DFT results

amorphous In-Ga-O with In:Ga = 1:2, Ga atom (bonded to 4 O; 3.67 Å from the defect) at an O vacancy (charge +2; the missing O was bonded to 1 In and 2 Ga; nearest metals In at 2.1 Å, Ga at 2.2 Å, Ga at 2.4 Å, Ga at 3.0 Å and Ga at 3.7 Å)
functional: HSE06 on r²SCAN geometries
remark: such values missed their lab check; a learned potential made the glass; includes a lasting rearrangement of the glass
⁷¹Ga quadrupolar coupling constant C_Q: -13.5 MHz

amorphous In-Ga-Zn oxide (In:Ga:Zn = 1:2:1), Ga atom (bonded to 4 O; to 5 O without the defect; 3.73 Å from the defect) at interstitial H (charge -1; as a hydroxyl; nearest metals Zn at 2.5 Å, Ga at 2.5 Å, Ga at 2.6 Å, Zn at 2.9 Å and Ga at 3.1 Å)
functional: DFT-r2SCAN
remark: such values missed their lab check; a learned potential made the glass; it may ionize in a larger cell; metals trap two of the electrons, and in HSE06 such forms are almost never as stable as charge +1; includes a lasting rearrangement of the glass
⁷¹Ga quadrupolar coupling constant C_Q: -17.1 MHz
electric field gradient asymmetry parameter: 0.79

amorphous InGaZnO4 (cooled at 3 K/ps), Ga atom (bonded to 4 O; to 5 O without the defect; 2.05 Å from the defect) at an O vacancy with one H 2.4 Å away (charge -1; as H on metal; the missing O was bonded to 2 Ga and 1 Zn; the metals nearest to the vacant site are Zn at 1.4 Å, Ga at 1.4 Å, Ga at 2.0 Å, Zn at 3.4 Å and Zn at 3.7 Å)
functional: DFT-r2SCAN
remark: such values missed their lab check; a learned potential made the glass; it may ionize in a larger cell; metals trap two of the electrons, and in HSE06 such forms are almost never as stable as charge +1
⁷¹Ga quadrupolar coupling constant C_Q: -26.3 MHz
electric field gradient asymmetry parameter: 0.48

amorphous Ga-Zn-O with Ga:Zn = 2:1, Ga atom (bonded to 4 O at 1.81 to 1.86 Å) (the lower in coupling of 2 such), non-defective cell, melt-quench realization 5
functional: HSE06 on r²SCAN geometries
remark: such values missed their lab check; a learned potential made the glass
⁷¹Ga quadrupolar coupling constant C_Q: -16.8 MHz

amorphous Ga-Zn-O with Ga:Zn = 5:1, Ga atom (bonded to 4 O; 3.28 Å from the defect) at interstitial H (charge -1; as H on metal; nearest metals Ga at 1.5 Å, Zn at 2.0 Å, Ga at 3.0 Å, Ga at 3.3 Å and Ga at 3.3 Å)
functional: HSE06 on r²SCAN geometries
remark: such values missed their lab check; a learned potential made the glass; usually not the lowest form at this charge; includes a lasting rearrangement of the glass
⁷¹Ga quadrupolar coupling constant C_Q: 12.1 MHz

amorphous In-Ga-Zn oxide (In:Ga:Zn = 2:3:1), Ga atom (bonded to 4 O; 2.97 Å from the defect) at interstitial H (charge -1; as H on metal; nearest metals In at 1.9 Å, In at 1.9 Å, In at 2.8 Å, Ga at 3.0 Å and Ga at 3.1 Å)
functional: DFT-r2SCAN
remark: such values missed their lab check; a learned potential made the glass; usually not the lowest form at this charge; includes a lasting rearrangement of the glass
⁷¹Ga quadrupolar coupling constant C_Q: -14.2 MHz
electric field gradient asymmetry parameter: 0.39

amorphous Ga-Zn-O with Ga:Zn = 1:1, Ga atom (bonded to 4 O; 3.61 Å from the defect) at an O vacancy holding one H (charge +1; as H on metal; the missing O was bonded to 2 Ga and 1 Zn; nearest metals Ga at 1.8 Å, Ga at 2.7 Å, Zn at 3.0 Å, Zn at 3.5 Å and Ga at 3.6 Å)
functional: HSE06 on r²SCAN geometries
remark: such values missed their lab check; a learned potential made the glass
⁷¹Ga quadrupolar coupling constant C_Q: 20.3 MHz

amorphous In-Ga-Zn oxide (In:Ga:Zn = 3:1:1), Ga atom (bonded to 5 O; 3.05 Å from the defect) at interstitial H (charge -1; as a hydroxyl; nearest metals Zn at 2.3 Å, In at 2.5 Å, Zn at 2.5 Å, In at 2.7 Å and In at 3.0 Å)
functional: LAK on r²SCAN geometries
remark: such values missed their lab check; a learned potential made the glass; metals trap two of the electrons, and in HSE06 such forms are almost never as stable as charge +1
⁷¹Ga quadrupolar coupling constant C_Q: -29.1 MHz

amorphous phase of In-Ga-Zn-O with 1:3:2 cation stoichiometry, Ga atom (bonded to 4 O; 3.96 Å from the defect) at an O vacancy (charge +2; the missing O was bonded to 1 In and 2 Ga; nearest metals Ga at 2.4 Å, In at 2.5 Å, Ga at 2.5 Å, Zn at 2.9 Å and Zn at 3.3 Å)
functional: HSE06 on r²SCAN geometries
remark: such values missed their lab check; a learned potential made the glass; the sign means little, as η is near 1
⁷¹Ga quadrupolar coupling constant C_Q: -20.8 MHz

amorphous phase of In-Ga-Zn-O with 1:4:1 cation stoichiometry, Ga atom (bonded to 4 O; 3.74 Å from the defect) at an O vacancy (charge +2; the missing O was bonded to 2 Ga and 1 Zn; nearest metals Zn at 2.0 Å, Ga at 2.3 Å, Ga at 2.6 Å, In at 3.0 Å and Ga at 3.7 Å)
functional: DFT-r2SCAN
remark: such values missed their lab check; a learned potential made the glass; includes a lasting rearrangement of the glass
⁷¹Ga quadrupolar coupling constant C_Q: 27.1 MHz
electric field gradient asymmetry parameter: 0.18

amorphous In-Ga oxide (In:Ga = 1:5), Ga atom (bonded to 4 O; 3.60 Å from the defect) at interstitial H (charge +1; as a hydroxyl; nearest metals Ga at 2.4 Å, Ga at 2.5 Å, Ga at 2.7 Å, Ga at 2.7 Å and In at 3.5 Å)
functional: HSE06 on r²SCAN geometries
remark: such values missed their lab check; a learned potential made the glass; includes a lasting rearrangement of the glass
⁷¹Ga quadrupolar coupling constant C_Q: 22.4 MHz

amorphous Ga-Zn-O with Ga:Zn = 1:2, Ga atom (bonded to 4 O at 1.82 to 1.86 Å) (the lower in coupling of 2 such), non-defective cell, melt-quench realization 7
functional: DFT-r2SCAN
remark: such values missed their lab check; a learned potential made the glass
⁷¹Ga quadrupolar coupling constant C_Q: 8.9 MHz
electric field gradient asymmetry parameter: 0.58

amorphous In-Ga oxide (In:Ga = 1:1), Ga atom (bonded to 5 O; 3.61 Å from the defect) at an O vacancy holding one H (charge -1; as H on metal; the missing O was bonded to 2 In and 2 Ga; nearest metals Ga at 1.9 Å, In at 2.1 Å, In at 2.2 Å, Ga at 2.3 Å and Ga at 3.6 Å)
functional: LAK on r²SCAN geometries
remark: such values missed their lab check; a learned potential made the glass; metals trap two of the electrons, and in HSE06 such forms are almost never as stable as charge +1
⁷¹Ga quadrupolar coupling constant C_Q: 18.3 MHz

amorphous In-Ga-O with In:Ga = 3:1, Ga atom (neighbours O at 1.83, 1.91, 1.93, 1.96 and 2.16 Å; nearest metal In at 3.13 Å; 2.69 Å from the defect) at interstitial H (charge +1; as a hydroxyl; nearest metals In at 2.6 Å, Ga at 2.6 Å, Ga at 2.7 Å, In at 2.9 Å and In at 2.9 Å)
functional: LAK on r²SCAN geometries
remark: such values missed their lab check; a learned potential made the glass
⁷¹Ga quadrupolar coupling constant C_Q: 16.3 MHz
electric field gradient asymmetry parameter: 0.29

amorphous In-Ga-O with In:Ga = 2:1, Ga atom (bonded to 5 O at 1.83 to 2.06 Å), non-defective cell, melt-quench realization 6
functional: DFT-r2SCAN
remark: such values missed their lab check; a learned potential made the glass
⁷¹Ga quadrupolar coupling constant C_Q: -15.8 MHz
electric field gradient asymmetry parameter: 0.62

amorphous phase of In-Ga-Zn-O with 2:1:2 cation stoichiometry, Ga atom (bonded to 5 O; 3.87 Å from the defect) at an O vacancy holding one H (charge +1; as H on metal; the missing O was bonded to 2 In and 1 Zn; nearest metals In at 2.1 Å, Zn at 2.5 Å, Zn at 2.6 Å, In at 2.7 Å and Zn at 3.2 Å)
functional: HSE06 on r²SCAN geometries
remark: such values missed their lab check; a learned potential made the glass
⁷¹Ga quadrupolar coupling constant C_Q: -19.2 MHz

a-Ga2O3, Ga atom (bonded to 5 O; 3.74 Å from the defect) at an O vacancy (charge +2; the missing O was bonded to 3 Ga; nearest metals Ga at 2.2 Å, Ga at 2.5 Å, Ga at 2.5 Å, Ga at 3.0 Å and Ga at 3.6 Å)
functional: LAK on r²SCAN geometries
remark: such values missed their lab check; a learned potential made the glass; the sign means little, as η is near 1
⁷¹Ga quadrupolar coupling constant C_Q: -5.7 MHz

amorphous phase of In-Ga-Zn-O with 1:3:6 cation stoichiometry, Ga atom (bonded to 4 O; 3.12 Å from the defect) at interstitial H (charge -1; as H on metal; nearest metals Zn at 1.6 Å, In at 2.2 Å, Zn at 2.6 Å, Ga at 2.7 Å and Ga at 3.1 Å)
functional: DFT-r2SCAN
remark: such values missed their lab check; a learned potential made the glass; usually not the lowest form at this charge; includes a lasting rearrangement of the glass
⁷¹Ga quadrupolar coupling constant C_Q: -12.4 MHz
electric field gradient asymmetry parameter: 0.74

amorphous phase of In-Ga-Zn-O with 3:2:1 cation stoichiometry, Ga atom (bonded to 5 O; 2.29 Å from the defect) at an O vacancy (charge +2; the missing O was bonded to 1 In, 2 Ga and 1 Zn; nearest metals In at 2.3 Å, Ga at 2.3 Å, Ga at 2.4 Å, Zn at 2.9 Å and Ga at 3.0 Å)
functional: LAK on r²SCAN geometries
remark: such values missed their lab check; a learned potential made the glass; the sign means little, as η is near 1
⁷¹Ga quadrupolar coupling constant C_Q: -22.6 MHz